Q: What does DFT-r2SCAN give for Nb_{Ta} (next to 7 Ge and 3 Si) in Ge₅SiTa₃ (space group C2) (1 of 9 replaced)?
A: The ΔE_sub is -0.39 eV.

Task: estimate the DFT-r2SCAN result for P substituting for O (site 2 of 6) in TaNbO5 (space group P2/m) (1 in 20) (remark: doubtful: it includes the strain energy of another functional's geometry).
Answer: ΔE_sub 5.21 eV

Q: What does DFT (LDA) give for Si_{N} (next to 1 Ga and 3 In) in GaInN₂ (space group P3m1) (ε_biaxial = +0.75%, strain plane (0001) in the ordered-cell basis, doping level 1/18)?
A: The ΔE_sub is 5.07 eV.

Task: estimate the DFT-PBE result for Au_{Hg} in a sheet of mercury(II) sulfate (1 of 4 replaced).
Answer: ΔE_sub 1.69 eV

Q: What does DFT-PBE give for La_{Y} in cubic Laves phase yttrium dialuminide (1 of 8 replaced)?
A: The ΔE_sub is 0.31 eV.

Task: estimate the DFT-r2SCAN result for Sn_{P} (site 1 of 2) in silver manganese phosphate (space group P1̄) (1 of 4 replaced) (remark: doubtful).
Answer: ΔE_sub 4.19 eV

Q: What does DFT (LDA) give for Al_{Cu} in CuO₄Sn₃ (space group P4mm) (1 of 4 replaced) (remark: doubtful: it includes the strain energy of another functional's geometry)?
A: The ΔE_sub is -3.93 eV.

Q: What does DFT-PBEsol give for La_{Ba} in BaNiO₆SrW (space group F4̄3m) (1 of 4 replaced)?
A: The ΔE_sub is -1.19 eV.

Q: What does MACE-MPA-0+D3(BJ) (machine-learned potential) give for Mg_{Al} in AlBP₂ (space group P3m1) (1 of 9 replaced)?
A: The ΔE_sub is 0.65 eV.

Task: estimate the PET-OMat-S (machine-learned potential) result for Sb_{Si} (site 4 of 5) in Si₅Sn₃ (space group R3m) (biaxial ε∥ = +1.6% on (0001), doping level 1/20).
Answer: ΔE_sub 0.36 eV

Task: estimate the PBE+D3(BJ) result for Sb_{Mo} in MoS₈W₃ (space group Imm2) (1 of 4 replaced).
Answer: ΔE_sub 5.40 eV

Q: What does PET-OMAD-S+D3(BJ) (machine-learned potential) give for In_{Mg} (7-fold site) in alpha-trimagnesium diantimonide (1 of 27 replaced)?
A: The ΔE_sub is 0.73 eV.

Task: estimate the WC result for Al_{Ga} in GaN₂Sc (space group R3̄m) (biaxial ε∥ = +1% in (0001) ({111} in cubic indices), 1/7 substitution) (remark: doubtful: it includes the strain energy of another functional's geometry).
Answer: ΔE_sub -2.15 eV

Task: estimate the PET-OMat-S (machine-learned potential) result for Zr_{Hf} in baddeleyite-type hafnium(IV) oxide (1 of 8 replaced).
Answer: ΔE_sub 0.33 eV

Task: estimate the vdW-DF-C09 result for Ge_{Al} in AlIn₂N₃ (space group P3m1) (1 of 4 replaced) (remark: doubtful: it includes the strain energy of another functional's geometry).
Answer: ΔE_sub 3.01 eV

Task: estimate the DFT (LDA) result for Al_{Cd} in CCdSiTe (space group R3m) (1 of 7 replaced) (remark: doubtful: it includes the strain energy of another functional's geometry).
Answer: ΔE_sub -2.04 eV

Task: estimate the PBE+D3(BJ) result for Pb_{Ga} in a sheet of GaInTe₂ (1 of 9 replaced) (remark: doubtful: it includes the strain energy of another functional's geometry).
Answer: ΔE_sub 1.05 eV

Task: estimate the MACE-MPA-0 (machine-learned potential) result for Ti_{Nb} in NbS₄Sb (space group P6̄m2) (1 of 4 replaced) (remark: doubtful: it includes the strain energy of another functional's geometry).
Answer: ΔE_sub -0.32 eV

Task: estimate the rSCAN result for Se substituting for F in KAuF4 (space group I4/mcm) (1 in 16) (remark: doubtful: it includes the strain energy of another functional's geometry).
Answer: ΔE_sub 3.61 eV

Task: estimate the DFT-PBEsol result for Cd_{Au} in AuInTe₂ (space group R3m) (1 of 7 replaced).
Answer: ΔE_sub -0.19 eV

Task: estimate the MACE-MPA-0 (machine-learned potential) result for N_{O} (site 4 of 4) in BST 50/50 (space group Pm) (1 of 18 replaced).
Answer: ΔE_sub 4.75 eV

Q: What does DFT-r2SCAN give for S substituting for N (next to 3 Hf, 1 Ti and 2 Zr) in Hf2ZrTiN4 (space group P-1) (1 in 16) (remark: doubtful)?
A: The ΔE_sub is 2.72 eV.

Q: What does PET-MAD-S 1.6+D3(BJ) (machine-learned potential) give for As substituting for P in zinc-blende AlP (space group F-43m) (1 in 27)?
A: The ΔE_sub is 0.29 eV.

Task: estimate the DFT (LDA) result for As_{S} (site 2 of 3) in Hf₄S₇Se (space group P3m1) (1 of 21 replaced) (remark: doubtful: it includes the strain energy of another functional's geometry).
Answer: ΔE_sub 2.79 eV